DFT results

Task: estimate the DFT-r2SCAN result for YRhSi [P2_1/c].
Answer: interband ε2 (3 eV) 12 and interband ε2 (5 eV) 7.8

Task: estimate the DFT-r2SCAN result for ScRh2Zn [P4/mmm].
Answer: interband ε2 (3 eV) 11 and interband ε2 (5 eV) 13